Calculated properties

When non-polar orthorhombic (Pbcn) Hf0.5Zr0.5O2 with N on 3.12% of the anion sites and F on 3.12% of the anion sites (stress-free, one quasi-random Hf16Zr16O60N2F2 cell) is calculated with r2SCAN+rVV10, the effective coordination number around F is 2.8, the average bond distance of F to its bonded neighbors is 2.248 Å, the effective coordination number around N is 3.0 and the average bond distance of N to its bonded neighbors is 2.060 Å. When initially bare Mo(211), after adsorbing 16.5 S per nm² (0.97 nm² cell) is calculated with r2SCAN+rVV10 (remark: a rebuilt layer, which a real surface needn't reach; from a provisional projection; r2SCAN+rVV10's magnetism here may be an artefact), the initial (pre-modification) average ICOHP of the surviving Mo–Mo back bonds of a lifted surface Mo that gains 4 S from the added atoms is -2.46 eV and the ⟨ICOHP⟩ of intact backbonds to Mo after modification (lifted surface Mo bound to 4 added S) is -1.90 eV. When the arsenic-zinc pair (As_N–Zn_Ga) in wurtzite gallium nitride (defect charge of +1) is calculated with r2SCAN meta-GGA (remark: such values missed their lab check, which had only other elements; the ground state's spin is unsure), the average initial-state Ga 2p core-level shift (CLS, binding-energy scale) from pristine bulk for 2 atoms in the shell 2.9 Å from the defect center, lower in value of the shell's 2 environments is 0.68 eV, the initial-state chemical shift of the gallium 2p binding energy, referenced to the perfect lattice, for the atom with the higher value of 2 distinct kinds lying 2.9 Å from the centre of the defect is 0.72 eV, the initial-state chemical shift of the Ga 2p binding energy with respect to the defect-free host, averaged over 3 atoms located 3.3 Å from the center of the defect is 0.27 eV, the initial-state chemical shift of the Ga 2p binding energy with respect to the defect-free host, averaged over 2 atoms located 3.6 Å from the center of the defect is 0.31 eV and the initial-state chemical shift of the Ga 2p binding energy with respect to the defect-free host, averaged over 2 atoms located 3.8 Å from the center of the defect is 0.42 eV. We ran rev-vdW-DF2 on cyclo-CH2CH2CH2CHCHCH adsorbed on Pt(111) and found that its d(C_ads–Pt_surf), shortest is 2.12 Å and its longest C–C bond in the adsorbed species is 1.52 Å. When vacancy-mediated yttrium diffusion in RuTi in Pm-3m (solute Y substituted for Ru plus an Ru vacancy as the starting pair, whose minimum-energy configuration has Y on the Ti site, rich conditions bounded by the pure elements or by vacancies forming spontaneously, ignoring competing phases) is calculated with optB86b-vdW on r2SCAN geometries (remark: the same calculation in r2SCAN missed its lab check; a structure wasn't relaxed in its final electronic state; may not be converged with the cell's size; an upper bound; diffusion in real samples may be far faster), the activation energy of diffusion with equilibrium vacancies, Ru-rich is 5.95 eV and the activation energy of diffusion with equilibrium vacancies, Ti-rich is 4.42 eV. When a Se vacancy with added Cl near the interface of amorphous HfO2 on monolayer WSe2 (within 1L WSe2, 1.6 Å away from interface no. 1) is calculated with HSE06+D3(BJ) (remark: one site in one model; a metastable level; its depth differs with its charge; this method missed its lab check), the (0/-1) charge transition level above the VBM of monolayer WSe2 is 0.86 eV. We ran r2SCAN+rVV10 on a surface Ir atom (bonded to 9 Ir, and to N of the adsorbate; 0.2 Å above the adsorbate-free surface's top heavy atom; one of 2 alike) beside intact adsorbed Zr(NEtMe)4 on bare Ir(111) (coverage 0.63 per nm²) and found that its min. Ir-Ir bond distance is 2.73 Å, its d_max(Ir–Ir) is 2.80 Å and its Ir(surface)-N(adsorbate) bond distance is 2.13 Å. When the reaction CoH* → Co* + H* on Co/Si-terminated CoSi2(110) is calculated with harmonic transition-state theory on rev-vdW-DF2 (remark: this method missed its lab check on barriers), the log10 of the rate constant of the forward reaction in s⁻¹ at 200 °C is 9.9, the log10 of the rate constant of the forward reaction in s⁻¹ at 300 °C is 10.4, the log10 of the rate constant of the forward reaction in s⁻¹ at 400 °C is 10.8 and the log10 k_b (s⁻¹ per site, unit coverages) at 300 °C is 9.7. We ran LAK on r2SCAN geometries on an In atom (neighbours O at 2.06 and 2.10 Å; H at 2.04 Å; nearest metal Zn at 3.03 Å; 2.04 Å from the defect) with the most spin in its sphere at an O vacancy holding one H (charge 0; as H on metal; the missing O was bonded to 1 In, 1 Ga and 1 Zn; nearest metals Ga at 1.7 Å, Zn at 1.9 Å, In at 2.5 Å, In at 3.7 Å and In at 3.9 Å) in amorphous 2:1:1 indium-gallium-zinc oxide (remark: a learned potential made the glass; it may ionize in a larger cell; this form is never the stable one in HSE06) and found that its integrated s spin density within the atom's PAW sphere is 0.235 electrons, its p component of the local spin magnetization in the PAW sphere is 0.090 electrons and its local d spin magnetization in the PAW sphere is -0.009 electrons. We ran r2SCAN meta-GGA on an O atom (bonded to 1 In, 1 Ga and 2 Zn; 3.06 Å from the defect) at an O vacancy with one H 4.0 Å away (charge +1; as H on metal; the missing O was bonded to 1 In and 2 Zn; the metals nearest to the vacant site are Zn at 1.8 Å, In at 2.2 Å, Zn at 2.3 Å, In at 2.8 Å and Ga at 3.1 Å) in a-InGaZnO4 obtained at a quenching rate of 270 K ps⁻¹ (remark: not checked against measurements; a learned potential made the glass; includes a lasting rearrangement of the glass; without the cell's charged background, about 0.2 eV higher per unit of positive charge; with the core hole its sign may differ) and found that its initial-state O 1s binding energy relative to the average for oxygen in the defect-free film is 0.49 eV and its ΔE_B(O 1s, initial state) with respect to the same site in the defect-free cell is 0.15 eV. When a Zn atom (bonded to 4 O; 3.21 Å from the defect) at two interstitial H from a split H2 (charge 0; as one H on metal and a hydroxyl; the metals nearest to either H are Zn at 1.7 Å, Zn at 1.8 Å, Zn at 2.2 Å, In at 2.6 Å and In at 2.8 Å) in amorphous In-Ga-Zn oxide (In:Ga:Zn = 2:1:3) is calculated with r2SCAN meta-GGA (remark: not checked against measurements; a learned potential made the glass; with the core hole its sign may differ), the initial-state Zn 1s binding energy relative to the average for zinc in the defect-free film is -0.45 eV and the ΔE_B(Zn 1s, initial state) with respect to the same site in the defect-free cell is 0.01 eV. When the gas-phase ion-pair formation e⁻ + Sn(NMe2)4 → Sn(NMe2)3⁻ + NMe2⁺ (rearranged) + e⁻ is calculated with B2GP-PLYP-D3(BJ)//ωB97X-D3(BJ) (remark: not checked against measurements), the reaction threshold energy from thermochemistry at 0 K is 5.91 eV. We ran r2SCAN+rVV10 on the reaction SiH2Cl* + H* → SiH2* + HCl(g) (elimination from an adsorbed fragment; the group's Cl leaves with the other site's H) at the two atoms of one dimer (Ge-SiH2Cl and Ge-H) on hydrogen-passivated (2×1) reconstruction of the germanium (001) surface, outside the reaction site (A = 2.56 nm² per surface cell) (remark: the path's product lies well above the lowest) and found that its ZPE correction to the reaction energy, with separated products as the final state is -0.08 eV. When Ru(acac)2(CO)2* → Ru(acac)(CO)2* + acac* on Ru(0001)/O (7.5 O per nm²) (1.59 nm² cell, acac: acetylacetonate) is calculated with harmonic transition-state theory on r2SCAN+rVV10//rev-vdW-DF2 (remark: the same calculation in rev-vdW-DF2 missed its lab check on clean surfaces' barriers; any barrier to entering the layer is left out; only an estimate, as no saddle converged; may be too fast, as any rise to the separated fragments isn't counted), the common logarithm of the reaction probability per surface collision from the gas phase at 300 °C, layer blocking not included is 0.0. We ran optB88-vdW//rev-vdW-DF2 on the reaction ScBr3(g) + 5/6 Si3H8(g) → ScSi(s) + 3/2 SiBr2(g) + 10/3 H2(g) (remark: this method missed its lab check, putting depositions too far uphill) and found that its electronic contribution to the reaction energy is 2.19 eV, its ΔG_rxn (200 °C, each gas at 1 bar) is 0.54 eV, its ΔG_rxn (300 °C, each gas at 1 bar) is 0.24 eV and its ΔG_rxn (400 °C, each gas at 1 bar) is -0.07 eV. We ran PBEsol on rescaled r2SCAN geometries on carbon in an interstitial position in Ti2AlN in P6_3/mmc (host N forced off its site and replaced there by C, exposed to 1 bar CH4 + 1 bar H2, compound formation suppressed) (remark: not checked against measurements; the lowest interstitial has a host atom off its site, which may take a high barrier to reach; in the undisturbed crystal it would dissolve less, bind to vacancies more strongly and perhaps move faster) and found that its base-10 logarithm of the solid solubility of carbon at 100 °C in atoms per matrix atom is -15.7 and its base-10 logarithm of the solid solubility of carbon at 400 °C in atoms per matrix atom is -6.3. We ran r2SCAN+rVV10 on one He atom + pristine 1L-MoTe2 (1H phase, no substrate) (in the potential well within the aperture) and found that its distance from the midplane of the sheet is 0.00 Å, its partial charge on He (Bader) is -0.09 e, its shortest guest–sheet He–Mo distance is 1.87 Å, its aperture expansion (mean in-plane nearest-neighbor displacement away from the guest) is 0.15 Å, its largest sheet-atom displacement is 0.29 Å and its total spin moment M_s is 2 Bohr magnetons. When a Zn atom (bonded to 5 O; to 4 O without the defect; 3.47 Å from the defect) at an O vacancy holding one H (charge +1; as H on metal; the missing O was bonded to 2 Ga and 1 Zn; nearest metals Ga at 1.6 Å, Zn at 2.6 Å, Ga at 2.7 Å, Ga at 2.9 Å and Ga at 3.1 Å) in amorphous In-Ga-Zn oxide (In:Ga:Zn = 1:2:1) is calculated with HSE06 on r2SCAN geometries (remark: such values missed their lab check; a learned potential made the glass), the ⁶⁷Zn NQCC (C_Q) is -41.4 MHz. When an added S atom (bonded to 1 Si at 2.13 Å, 1 Ga at 2.31 Å and 1 In at 2.60 Å; 0.7 Å into the amorphous InGaZnO4 from the interface) at an O vacancy with added S (charge 0; 0.7 Å into the amorphous InGaZnO4 from the interface) in a stack of amorphous InGaZnO4 with an amorphous SiO2 overlayer is calculated with r2SCAN ΔSCF on HSE06 geometries (remark: atoms' shifts narrowly missed their lab check; one small model of the interface), the S 2p3/2 core level to amorphous InGaZnO4 VBM energy separation (calibrated to one measured peak) is 159.66 eV. We ran HSE06 hybrid DFT on extra O atom at an interstitial site near the amorphous La2O3/amorphous SiO2 interface (located 4.8 Å inside the amorphous SiO2 layer from interface 2, coordinated by 1 O + 1 Si at charge 0 and by 2 Si at charge -2) (remark: one site in one model; one charge is only metastable; includes a wider rearrangement of the stack; the defect moves or rebonds away from this site; not converged with the cell's size; its depth differs with its charge; this method missed its lab check; includes rebonding) and found that its vertical defect level above the valence band edge of amorphous La2O3, charge state -1 to -2 is 4.74 eV, its ionic relaxation energy in charge state -2 after a vertical transition from charge state -1 is 5.18 eV and its offset ΔQ of the potential energy minima in the configuration coordinate diagram, -1/-2 is 26.4 amu^½ Å. When Ta(CH3)3(NH2)Cl2(ads) → Ta(CH3)3Cl2(ads) + NH2(ads) on ε-TaN(10-11) (N termination) is calculated with r2SCAN+rVV10//rev-vdW-DF2 (remark: the same calculation in rev-vdW-DF2 missed its lab check; a bond is so stretched that an adsorbate may be little more than its pieces; a pose with a barely broken bond is lower; the barrier may be too low, as DFT didn't follow the whole path), the E_a from the adsorbed reactant is 0.12 eV. When gaseous SiCpH2 (name: (cyclopentadienyl)dihydridosilicon) is calculated with G0W0@ωB97X-D3(BJ)//ωB97X-D3(BJ) (remark: not checked against measurements), the ionisation energy of occupied level 13, counted from the highest, degenerate levels grouped is 17.1 eV, the ionisation energy of occupied level 14, counted from the highest, degenerate levels grouped is 17.4 eV, the ionisation energy of occupied level 15, counted from the highest, degenerate levels grouped is 17.9 eV, the ionisation energy of occupied level 16, counted from the highest, degenerate levels grouped is 18.3 eV, the ionisation energy of occupied level 17, counted from the highest, degenerate levels grouped is 22.6 eV and the ionisation energy of occupied level 18, counted from the highest, degenerate levels grouped is 26.7 eV. We ran DFT (PBEsol) on a rock-salt MgO supercell with 6 of its 16 Mg atoms replaced by Be (space group P1, single quasi-random configuration, relaxed stress-free cell, referred to pseudocubic axes a ≤ b ≤ c) (remark: not checked against measurements; the rock-salt cell is probably only metastable; the rock-salt cell is far from its ideal form) and found that its maximum absolute deviation of the lattice angles α, β, γ from 90° is 7.1 degrees. When V_Ga near the interface of pseudomorphic Al0.25Ga0.75N on GaN(0001) (6.1 Å into the Al0.25Ga0.75N from interface 2, the N-face (000-1) of GaN against Al0.25Ga0.75N, site bonded to 4 N) is calculated with HSE06 hybrid DFT (remark: one site in one model; a metastable level; the defect moves or rebonds away from this site; includes a wider rearrangement of the stack; not converged with the cell's size; this method missed its lab check), the ε(+3/+2) − E_VBM, GaN is 0.96 eV, the trap level (+3/+2) below E_C of GaN is 2.25 eV, the ε(+3/+2) − E_VBM, Al0.25Ga0.75N is 1.23 eV and the trap level (+3/+2) below E_C of Al0.25Ga0.75N is 2.48 eV.